DFT results

crystal	symmetry	case	functional	remark	Voronoi spin population of the atom [electrons]
diamond cubic Si	Fd-3m	Sn on Si's site next to interstitial Si, charge +1, spin 1/2, about Cs symmetry, nucleus: Si with 6 Si at 2.43 to 2.77 Å and 1 Sn at 2.68 Å, part of the defect and with the most spin	DD-PBE0 on HSE06 geometries	this charge is never the stable one	0.210
4H-carborundum	-	oxygen-oxygen pair (OC–OC), 4H polytype, charge -1, spin 1/2, on the hexagonal site of C and the hexagonal site of C, about C1 symmetry, nucleus: Si with 1 O at 1.86 Å and 3 C at 1.92 to 1.94 Å, with the most spin	DD-PBE0 on HSE06 geometries	-	0.229
β-trisilicon tetranitride	P63/m	magnesium-vacancy pair (MgSi–VN), charge -2, spin 1/2, on the N site with 3 Si at a mean 1.73 Å, about Cs symmetry, nucleus: Si with 3 N at 1.77 to 1.78 Å, 2.95 Å from the atom with the most spin	PBEsol on HSE06 geometries	-	0.270
monoclinic hafnium dioxide	-	lanthanum atom occupying a hafnium lattice site (LaHf), charge 0, spin 1/2, about C1 symmetry, nucleus: Hf with 7 O at 2.02 to 2.46 Å, 2.04 Å from the atom with the most spin	r2SCAN on HSE06 geometries	-	-0.012
diamond-cubic Ge	Fd-3m	vacancy of Ge next to a vacancy of Ge, at the measured lattice, charge -1, spin 1/2, about Cs symmetry, nucleus: Ge with 4 Ge at 2.45 to 2.50 Å, 4.48 Å from the atom with the most spin, mean of 2 alike	r2SCAN on HSE06 geometries	this charge is never the stable one; may be spin-contaminated	0.017